compound  space group  method  result
Ba3InZr2O9  P-3m1  r²SCAN  elastic tensor component C11 237 GPa; elastic tensor component C12 86.9 GPa; elastic tensor component C13 95.7 GPa; elastic tensor component C33 232 GPa; elastic tensor component C44 81.6 GPa; elastic tensor component C14 -10.2 GPa
FeAu4  I4/mmm  r²SCAN  elastic tensor component C11 202 GPa; elastic tensor component C12 120 GPa; elastic tensor component C13 138 GPa; elastic tensor component C33 174 GPa; elastic tensor component C44 31.9 GPa; elastic tensor component C66 18.9 GPa
LaRh3P2  C2/m  r²SCAN  elastic tensor component C46 10.4 GPa
Y2CoC  Immm  r2SCAN+rVV10  elastic tensor component C44 37.9 GPa; elastic tensor component C55 44.1 GPa; elastic tensor component C66 21.7 GPa
InVTe2O8  P21/c  r2SCAN+rVV10  elastic tensor component C11 71.7 GPa; elastic tensor component C12 26.9 GPa; elastic tensor component C13 32.4 GPa; elastic tensor component C22 100 GPa; elastic tensor component C23 47.9 GPa; elastic tensor component C33 98.1 GPa
ScPd5Al  P4/mmm  r²SCAN  elastic tensor component C11 205 GPa; elastic tensor component C12 120 GPa; elastic tensor component C13 127 GPa; elastic tensor component C33 199 GPa; elastic tensor component C44 66.8 GPa; elastic tensor component C66 75.1 GPa
BaGeN2  Cmce  r²SCAN  elastic tensor component C44 27.6 GPa; elastic tensor component C55 37.7 GPa; elastic tensor component C66 5.2 GPa
Ta3S2  I4/mmm  r2SCAN+rVV10  elastic tensor component C11 345 GPa; elastic tensor component C12 109 GPa; elastic tensor component C13 21.8 GPa; elastic tensor component C33 50.5 GPa; elastic tensor component C44 33.8 GPa; elastic tensor component C66 138 GPa